DFT results

Crystal	Space group	Theory	Remark	Magnetization M [μB per atom]
MnAuSn2	P-3m1	DFT (r2SCAN)	-	0.0
ferrous molybdate	P2/c	DFT (r2SCAN)	-	0.7
Ac2MgTiO6	C2/m	DFT (r2SCAN)	-	0.0
KCo2O3	P21	r2SCAN+U	-	0.0
Mg2SnF6	C2	hybrid DFT (HSE06)	-	0.0
lithium metaarsenate	R3c	r2SCAN+U	-	0.0
ZnMo6S8	P1	DFT (r2SCAN)	-	0.0
sphalerite-type cadmium(II) selenide	-	DFT (r2SCAN)	-	0.0
CeMgGa	P-62m	DFT (r2SCAN)	the magnetic order is undecided	0.0
Cs2TlYI6	Fm-3m	DFT (r2SCAN)	-	0.0
NaVWO6	P21/m	DFT (r2SCAN)	-	0.0
BaGeOS2	P212121	r2SCAN+rVV10	-	0.0
(Se3S3)(Cl2)3	R3	r2SCAN+D4	-	0.0
HoLuS3	R32	r2SCAN+rVV10	4f moments left out	0.0
LiSbS2	Pnma	DFT (r2SCAN)	-	0.0
ordered Rb0.5K0.5Cl	R-3m	r2SCAN+rVV10	-	0.0
LaNbF8	Cccm	DFT (r2SCAN)	-	0.0
C4H8S2	P-1	r2SCAN+rVV10	-	0.0
ScMnNiSb2	I212121	DFT (r2SCAN)	-	0.8
KLaTcO4	P4/nmm	DFT (r2SCAN)	-	0.0
LiLaAl2	Cmcm	DFT (r2SCAN)	-	0.0
URhPtAlSi	P4/nmm	DFT (r2SCAN)	-	0.0
K2LiFeO4	C2	DFT (r2SCAN)	-	0.0
LaSI	R-3m	DFT (r2SCAN)	-	0.0